{"compound": "PdAu₂O₄", "space_group": "P4/ncc", "method": "DFT-r2SCAN", "computed band-gap energy [eV]": 0.00}
{"compound": "SbPO4", "space_group": "P21/m", "method": "DFT-HSE06", "computed band-gap energy [eV]": 5.46}